DFT results

Q: What does transition-state theory on ωB97M-V//r2SCAN+rVV10 give for the reaction N-H* + HfCp2Me2 → N-Hf(C5H5)2Me* + CH4 (HfCp2Me2 = bis(cyclopentadienyl)dimethylhafnium) at a full inhibitor layer of acetic acid (bound by AcOH + NH2* → C2H3O2* + NH3; 4.3 per nm²), less one molecule per cell, on amorphous Si₃N₄ with 4.3×10¹⁴ cm⁻² NH₂ and 4.3×10¹⁴ cm⁻² NH (lateral cell area 1.16 nm², under 10 Pa of gas) (remark: not checked against measurements; its edge-sharing tetrahedra may be unusually reactive; one patch of a glass that a learned potential made; the slab has a lower form; with estimated vibrations)?
A: The log₁₀ of the net reaction rate per surface site (s⁻¹) at 150 °C, side reactions ignored is -10.7, the log₁₀ of the net reaction rate per surface site (s⁻¹) at 250 °C, side reactions ignored is -9.3 and the log₁₀ of the net reaction rate per surface site (s⁻¹) at 350 °C, side reactions ignored is -8.3.

Q: What does transition-state theory on r2SCAN+rVV10 give for the reaction Mo(CO)6 → Mo(CO)5* + CO at a full inhibitor layer of acetic acid (bound by AcOH + OH* → C2H3O2* + H2O; 3.4 per nm²) on amorphous SiO₂ surface with an OH density of 4.1 nm⁻² (lateral cell area 1.45 nm², under 10 Pa of gas) (remark: not checked against measurements; one patch of a glass that a learned potential made; the slab has a lower form; with estimated vibrations)?
A: The log₁₀ of the net reaction rate per surface site (s⁻¹) at 150 °C, side reactions ignored is -9.8, the log₁₀ of the net reaction rate per surface site (s⁻¹) at 250 °C, side reactions ignored is -8.0 and the log₁₀ of the net reaction rate per surface site (s⁻¹) at 350 °C, side reactions ignored is -6.7.

Q: What does transition-state theory on optB88-vdW//r2SCAN+rVV10 give for the reaction HfCl4 → HfCl3* + Cl* at a full inhibitor layer of pyridine (bound by pyridine → pyridine*; 2.5 per nm²) on Ru (0001), bare (lateral cell area 1.57 nm², under 10 Pa of gas) (remark: not checked against measurements; the inhibitors move aside, over an unknown barrier; the product can fall back, so it assumes a further step that takes 1 s; with estimated vibrations)?
A: The log₁₀ of the net reaction rate per surface site (s⁻¹) at 150 °C, side reactions ignored is 4.2, the log₁₀ of the net reaction rate per surface site (s⁻¹) at 250 °C, side reactions ignored is 3.9 and the log₁₀ of the net reaction rate per surface site (s⁻¹) at 350 °C, side reactions ignored is 1.6.

Task: estimate the transition-state theory on rev-vdW-DF2//r2SCAN+rVV10 result for the reaction O-H* + Mo(NMe2)4 → O-Mo(NMe2)3* + HNMe2 (Mo(NMe2)4 = tetrakis(dimethylamido)molybdenum) at a full inhibitor layer of acetylacetone (enol) (bound by Hacac + OH* → C5H7O2* + H2O; 3.6 per nm²), less one molecule per cell, on amorphous Al₂O₃ surface with an OH density of 7.2 nm⁻² (lateral cell area 1.11 nm², under 10 Pa of gas) (remark: not checked against measurements; one patch of a glass that a learned potential made; the slab has a lower form; with estimated vibrations).
Answer: log₁₀ of the net reaction rate per surface site (s⁻¹) at 150 °C, side reactions ignored -26.4, log₁₀ of the net reaction rate per surface site (s⁻¹) at 250 °C, side reactions ignored -22.3 and log₁₀ of the net reaction rate per surface site (s⁻¹) at 350 °C, side reactions ignored -19.6